First-principles data

Q: What does PBEsol on HSE06 geometries give for a Mg–vacancy defect pair (Mg_Al–v_O) in alpha-alumina (charge 0, spin 1/2, about C1 symmetry, nucleus: Al with 5 O at 1.84 to 1.96 Å, with the most spin) (remark: the isotropic part lacks core polarization)?
A: The isotropic ²⁷Al hyperfine coupling a is 206 MHz and the axial ²⁷Al hyperfine coupling b (A∥ = a + 2b) is 15.8 MHz.

Q: What does DD-PBE0 on HSE06 geometries give for a Si-for-N substitution in AlN (aluminum nitride) (charge +2, spin 3/2, about C3v symmetry, nucleus: Al with 4 N at 1.86 to 2.11 Å, 1 Si at 2.42 Å and 3 Al at 2.61 Å, 2.42 Å from the atom with the most spin) (remark: the isotropic part lacks core polarization)?
A: The isotropic ²⁷Al hyperfine coupling a is -14.7 MHz and the axial ²⁷Al hyperfine coupling b (A∥ = a + 2b) is 3.05 MHz.